amorphous Ga-Zn oxide (Ga:Zn = 1:5), Zn atom (bonded to 3 O and 1 H; to 4 O without the defect; 1.71 Å from the defect) (the lower in coupling of 2 such) at an O vacancy holding two H (charge 0; as two H on metals; the missing O was bonded to 1 Ga and 3 Zn; nearest metals Ga at 1.8 Å, Zn at 2.0 Å, Zn at 2.7 Å, Zn at 2.8 Å and Zn at 3.1 Å) by HSE06 on r2SCAN geometries (remark: such values missed their lab check; a learned potential made the glass) => quadrupole coupling C_Q of ⁶⁷Zn -14.3 MHz
amorphous In-Zn mixed oxide with a molar In-to-Zn ratio of 1:2, Zn atom (bonded to 5 O; 3.88 Å from the defect) at an O vacancy (charge 0; the missing O was bonded to 4 Zn; nearest metals Zn at 1.4 Å, Zn at 1.6 Å, Zn at 1.7 Å, Zn at 2.3 Å and Zn at 3.1 Å) by LAK on r2SCAN geometries (remark: such values missed their lab check; a learned potential made the glass) => quadrupole coupling C_Q of ⁶⁷Zn -10.8 MHz
amorphous In-Ga-Zn oxide (In:Ga:Zn = 1:3:6), Zn atom (bonded to 4 O; 2.42 Å from the defect) at interstitial H (charge -1; as a hydroxyl; nearest metals Zn at 2.3 Å, Zn at 2.4 Å, Ga at 2.6 Å, Zn at 2.6 Å and In at 3.0 Å) by DFT-r2SCAN (remark: such values missed their lab check; a learned potential made the glass; metals trap two of the electrons, and in HSE06 such forms are almost never as stable as charge +1; includes a lasting rearrangement of the glass) => quadrupole coupling C_Q of ⁶⁷Zn -15.0 MHz, field-gradient asymmetry η 0.44
amorphous In-Ga-Zn oxide (In:Ga:Zn = 2:1:3), Zn atom (bonded to 4 O; 3.96 Å from the defect) at interstitial H (charge +1; as a hydroxyl; nearest metals In at 2.7 Å, In at 2.8 Å, Zn at 2.8 Å, Zn at 2.8 Å and Ga at 3.1 Å) by HSE06 on r2SCAN geometries (remark: such values missed their lab check; a learned potential made the glass; includes a lasting rearrangement of the glass) => quadrupole coupling C_Q of ⁶⁷Zn 17.4 MHz
amorphous In-Zn mixed oxide with a molar In-to-Zn ratio of 1:3, Zn atom (bonded to 4 O; 2.52 Å from the defect) at interstitial H (charge +1; as a hydroxyl; nearest metals Zn at 2.4 Å, Zn at 2.5 Å, In at 2.6 Å, In at 2.9 Å and Zn at 2.9 Å) by LAK on r2SCAN geometries (remark: such values missed their lab check; a learned potential made the glass; includes a lasting rearrangement of the glass) => quadrupole coupling C_Q of ⁶⁷Zn -20.7 MHz
a-InGaZnO (In:Ga:Zn = 5:1:6), Zn atom (bonded to 4 O; 2.44 Å from the defect) at interstitial H (charge +1; as a hydroxyl; nearest metals Zn at 2.4 Å, Zn at 2.4 Å, In at 2.6 Å, Ga at 2.7 Å and In at 2.9 Å) by DFT-r2SCAN (remark: such values missed their lab check; a learned potential made the glass) => quadrupole coupling C_Q of ⁶⁷Zn 19.2 MHz, field-gradient asymmetry η 0.75
amorphous In-Zn mixed oxide with a molar In-to-Zn ratio of 1:5, Zn atom (bonded to 4 O; 2.82 Å from the defect) at an O vacancy holding one H (charge +1; as H on metal; the missing O was bonded to 1 In and 3 Zn; nearest metals Zn at 2.1 Å, Zn at 2.2 Å, Zn at 2.4 Å, In at 2.4 Å and Zn at 3.1 Å) by DFT-r2SCAN (remark: such values missed their lab check; a learned potential made the glass; the sign means little, as η is near 1) => quadrupole coupling C_Q of ⁶⁷Zn 17.1 MHz, field-gradient asymmetry η 0.97
a-InGaZnO (In:Ga:Zn = 1:4:1), Zn atom (bonded to 4 O at 1.94 to 2.01 Å), defect-free, melt-quenched sample 8 by DFT-r2SCAN (remark: such values missed their lab check; a learned potential made the glass) => quadrupole coupling C_Q of ⁶⁷Zn 14.6 MHz, field-gradient asymmetry η 0.15
amorphous In-Zn mixed oxide with a molar In-to-Zn ratio of 2:1, Zn atom (bonded to 4 O at 1.87 to 2.06 Å), defect-free, melt-quenched sample 6 by HSE06 on r2SCAN geometries (remark: such values missed their lab check; a learned potential made the glass) => quadrupole coupling C_Q of ⁶⁷Zn 23.2 MHz
amorphous Ga-Zn oxide (Ga:Zn = 1:1), Zn atom (bonded to 4 O; 3.83 Å from the defect) at an O vacancy (charge 0; the missing O was bonded to 1 Ga and 3 Zn; nearest metals Zn at 1.4 Å, Zn at 1.8 Å, Zn at 2.1 Å, Ga at 2.2 Å and Ga at 3.5 Å) by HSE06 on r2SCAN geometries (remark: such values missed their lab check; a learned potential made the glass) => quadrupole coupling C_Q of ⁶⁷Zn -25.4 MHz
amorphous Ga-Zn mixed oxide with a molar Ga-to-Zn ratio of 1:2, Zn atom (bonded to 4 O; 3.65 Å from the defect) at interstitial H (charge -1; as H on metal; nearest metals Zn at 1.7 Å, Zn at 1.8 Å, Zn at 1.9 Å, Zn at 2.6 Å and Zn at 3.3 Å) by HSE06 on r2SCAN geometries (remark: such values missed their lab check; a learned potential made the glass; usually not the lowest form at this charge) => quadrupole coupling C_Q of ⁶⁷Zn 24.1 MHz
a-InGaZnO4 model prepared by cooling at 3 K/ps, Zn atom (bonded to 5 O; 3.53 Å from the defect) at an O vacancy (charge +2; the missing O was bonded to 2 In and 1 Ga; nearest metals In at 2.0 Å, Ga at 2.1 Å, Ga at 2.5 Å, In at 2.7 Å and Ga at 3.3 Å) by HSE06 on r2SCAN geometries (remark: such values missed their lab check; a learned potential made the glass) => quadrupole coupling C_Q of ⁶⁷Zn 13.6 MHz